Crystal	Case	Method	Bader charge of the reacting Mo atom at the transition state [e]	Bader charge of the reacting H atom at the transition state [e]
α-cristobalite SiO2(101) with 4.9 single silanols per nm²	reaction O-MoOCl3* + H2O → O-MoCl3(OH)2* (addition across a double bond; following O-H* + MoOCl4 → O-MoOCl3* + HCl; the grafted Mo is bonded to one O of the surface), 1.63 nm² cell	r2SCAN+rVV10	2.59	0.64